Simulation summary

r2SCAN+rVV10 predicts that the ligand transfer O* + COCl2 → O-COCl* + Cl*, which hands Cl to a top Si atom (originally bonded to 4 O) on amorphous SiO2 bearing 1.4 free OH groups per nm² (1.45 nm² cell) (remark: one patch of a glass that a learned potential made; the site is in a strained three-membered ring; the surface is metastable, as it has a lower form) has a ZPVE correction to the activation barrier from the adsorbed state of -0.03 eV, a difference in zero-point vibrational energy between the transition state and the separated reactants of 0.01 eV, a zero-point correction to the adsorption energy before reaction of 0.04 eV and a ZPE correction to the reaction energy (separated reactants → product) of 0.05 eV.
binary-encounter-Bethe (BEB) theory on G0W0 levels//ωB97X-D3(BJ) predicts that gaseous CdF (name: cadmium monofluoride) (remark: not checked against measurements) has an E(σ_max) for electron-impact ionization of 98 eV.